With r2SCAN+rVV10, we obtain for the reaction SiH4(g) + Cl* → H* + SiH3Cl(g) (exchange with a surface group; the two bonds swap partners) at a surface Sn atom next to Ge on Cl-terminated Ge(001)-(2×1) (2.56 nm² cell) a transition-state interatomic distance of the H–Sn bond made in the reaction of 1.90 Å, a transition-state interatomic distance of the Si–Cl bond made in the reaction of 2.39 Å, a TS bond length of the H–Si bond that is cleaved of 1.71 Å, a TS bond length of the Sn–Cl bond that is cleaved of 2.59 Å and a lower bound on the imaginary vibrational wavenumber of the transition state of 332 1/cm.